{"compound": "SrIrCoO6", "space_group": "P312", "system": "(11-20) face, 7.6 Å film", "method": "DFT-PBEsol", "remark": "doubtful", "nearest-neighbor distance averaged over all atoms [Å]": 1.865, "film thickness (nucleus to nucleus) [Å]": 7.416, "closest atom–atom distance [Å]": 1.660}
{"compound": "RuIrO4", "space_group": "Cmmm", "system": "(010) face, 9.5 Å film", "method": "DFT (r2SCAN)", "nearest-neighbor distance averaged over all atoms [Å]": 1.944, "film thickness (nucleus to nucleus) [Å]": 8.784, "closest atom–atom distance [Å]": 1.878}
{"compound": "Ga3B2P3Sb2", "space_group": "R3m", "system": "(11-20) face, 3.8 Å film", "method": "DFT (r2SCAN)", "nearest-neighbor distance averaged over all atoms [Å]": 2.146, "film thickness (nucleus to nucleus) [Å]": 3.267, "closest atom–atom distance [Å]": 1.856}
{"compound": "Cs2LiSb", "space_group": "Cmcm", "system": "(010) surface, 8.7 Å film", "method": "hybrid DFT (HSE06)", "nearest-neighbor distance averaged over all atoms [Å]": 3.089, "film thickness (nucleus to nucleus) [Å]": 8.234, "closest atom–atom distance [Å]": 2.590}